DFT results

Sn2Sr6ON [Fm-3m]; r²SCAN+rVV10; field gradient Vzz (N) 0.00 ×10²¹ V/m²